## PtRuHf2 (space group Fm-3m, #225)
r2SCAN meta-GGA results
volume: 17.6 Å³ per atom

## ZnMnLi2P2 (space group P4/nmm, #129)
r2SCAN+rVV10 results
volume: 16.1 Å³ per atom

## Zr3N2Se2Br2 (space group P-3m1, #164)
HSE06 hybrid DFT results
computed band gap: 0.78 eV

## CsFeWCl7 (space group P42/mmc)
r2SCAN+rVV10 results
spin polarisation of a current along its best direction: 0.0 %
largest altermagnetic splitting: 0.00 eV
mean altermagnetic splitting: 0.000 eV
lead of the best altermagnetic order over the best other: -3.0 meV per magnetic atom